Simulation summary

formula & theory & segregation energy per defect [eV] & γGB [J/m2] & excess volume ΔV/A [Å] \\
\hline
Σ5(100) twist grain boundary in Cu with S at interstitial site 1 & PET-MAD (a learned potential) & -0.242 & 0.699 & 0.591 \\